{"formula": "wurtzite GaN", "sg": "P63mc", "case": "Ga on N's site, charge +1, spin 3/2, about C3v symmetry, nucleus: Ga with 4 N at 1.92 to 1.95 Å, 4.99 Å from the atom with the most spin, mean of 6 alike", "xc": "r2SCAN on HSE06 geometries", "remark": "the isotropic part lacks core polarization; in a test radical the isotropic part was over 25% off the all-electron value", "⁶⁹Ga isotropic hyperfine coupling [MHz]": 11.7, "anisotropic part (A∥ − a_iso)/2 of the ⁶⁹Ga hyperfine interaction [MHz]": 1.34}
{"formula": "beta-gallium oxide", "sg": "C2/m", "case": "gallium-site cobalt (Co_Ga), charge -1, spin 3/2, on the Ga site with 6 O at a mean 2.00 Å, about Cs symmetry, nucleus: Ga with 4 O at 1.84 Å, 3.44 Å from the atom with the most spin, mean of 2 alike", "xc": "PBEsol on HSE06 geometries", "remark": "the isotropic part lacks core polarization", "⁶⁹Ga isotropic hyperfine coupling [MHz]": 3.29, "anisotropic part (A∥ − a_iso)/2 of the ⁶⁹Ga hyperfine interaction [MHz]": 0.37}